HSE06 hybrid DFT run on orthorhombic Sr2MnSb2 (strontium manganese antimonide) (Pnma, no. 62) finished: calculated E_g^dir = 1.45 eV, bandgap calculated with spin–orbit coupling (SOC) = 1.31 eV
r2SCAN meta-GGA run on orthorhombic Ta-Mn compound Ta5Mn (Cmmm, no. 65) finished: Ta–Mn nearest-neighbor distance = 2.77 Å, Ta–Ta nearest-neighbor distance = 2.79 Å
r2SCAN meta-GGA run on orthorhombic Ba2Zn3Ge (barium zinc germanide) (Fmmm, no. 69) finished: L* value = 74, color coordinate a* = 6, b* (CIELAB color) = 10, CIE 1976 a,b chroma = 12
r2SCAN+rVV10 shifted to the HSE06 gap run on tetragonal Cs2TlIBr2 (I4/mmm, no. 139) finished: optical absorption edge at 1 μm⁻¹ (direct transitions only) = 3.53 eV, calculated onset energy in excess of the band gap E_g = 0.00 eV, optical absorption edge at 10 μm⁻¹ (direct transitions only) = 4.22 eV, direct optical absorption coefficient α at λ = 589 nm = 0.00 per μm, maximum theoretical PV efficiency for a 0.5-micrometer-thick absorber (direct absorption only) = 1.1 %
r2SCAN meta-GGA run on cubic U-Co compound UCo2 (Fd-3m, no. 227) finished: m(U) = 1.37 Bohr magnetons, m(Co) = -0.44 Bohr magnetons
r2SCAN+rVV10 run on orthorhombic LiTl2CuS2 (lithium thallium copper sulfide) (Ibam, no. 72) finished: magnitude of the S quadrupole coupling constant = 7.21 MHz, highest nuclear quadrupole resonance frequency of sulfur = 3.88 MHz
r2SCAN+rVV10 run on BaCa2MgTe4 (Cmcm) finished: Mg–Te nearest-neighbor distance = 2.72 Å, Ca–Te nearest-neighbor distance = 3.12 Å, Ba–Te nearest-neighbor distance = 3.49 Å
r2SCAN meta-GGA run on rhombohedral Hf-Pt-Al compound HfPt4Al3 (R-3m, no. 166) finished: volume per atom = 15.6 Å³/atom
r2SCAN meta-GGA run on orthorhombic Ti-Mn-Fe compound Ti5MnFe6 (Immm, no. 71) finished: maximum ρλ over the transport axes = 14.5 ×10⁻¹⁶ Ω m², charge-current spin polarization P_j = 11 %
r2SCAN meta-GGA run on orthorhombic La-Co-Ga compound LaCo6Ga6 (Immm, no. 71) finished: saturation magnetic polarisation J_s = 0.64 T, DOS spin polarization at E_F = -36 %
r2SCAN meta-GGA run on rhombohedral Mg2Rh3Sb2 (magnesium rhodium antimonide) (R3m, no. 160) finished: bulk modulus B = 133 GPa
r2SCAN+rVV10 run on monoclinic NaCuCrTe3 (sodium copper chromium telluride) (P21/m, no. 11) finished: absolute value of the spin moment μ_S at the Cr site (SOC included) = 3.08 Bohr magnetons, total spin moment (SOC included) = 2.72 μB per formula unit
r2SCAN meta-GGA run on monoclinic Ca-Pt-Sn compound Ca8Pt2Sn (C2/m, no. 12) finished: 450 nm reflectance = 44 %, 550 nm reflectance = 53 %, 633 nm reflectance = 54 %, 650 nm reflectance = 54 %
r2SCAN meta-GGA run on tetragonal HfCu2Si2 (hafnium copper silicide) (I4/mmm, no. 139) finished: volume per atom = 14.0 Å³/atom
HSE06 hybrid DFT run on Ba2SnGeSe5 (Cmc21) finished: bandgap calculated with spin–orbit coupling (SOC) = 0.00 eV
HSE06 hybrid DFT run on rhombohedral Cs3Tl3GeBr8 (R-3m, no. 166) finished: calculated E_g^dir = 3.80 eV, bandgap calculated with spin–orbit coupling (SOC) = 3.62 eV, calculated minimum direct band gap with spin-orbit coupling = 3.65 eV